DFT results

I4InMnTl in P2_1/m; r2SCAN+U+rVV10; net magnetization 0.00 μB/atom
AgO8PuS2 in C2/m; r²SCAN; net magnetization 0.42 μB/atom
K2Mn3O7 in P-1; r2SCAN+U; net magnetization 0.75 μB/atom
ordered Ta0.5Nb0.5Co2 in F-43m; r²SCAN; net magnetization 1.08 μB/atom
CaN4TcZn2 in Pmn2_1; r²SCAN; net magnetization 0.00 μB/atom
Br6In2NaU in R3; r2SCAN+U; net magnetization 0.30 μB/atom
TiFe2Pt9 in P4/mmm; r²SCAN; net magnetization 0.00 μB/atom
AsCo2 in P-62m; r²SCAN; net magnetization 0.37 μB/atom
LaSc7 in Fm-3m; r²SCAN; net magnetization 0.00 μB/atom
FeIr4SnZn2 in P4/mmm; r²SCAN; net magnetization 0.55 μB/atom
GdYbRh2B2N2 in P4mm; r²SCAN; net magnetization 0.00 μB/atom
CrMn2S6 in C2/m; r2SCAN+rVV10; net magnetization 0.90 μB/atom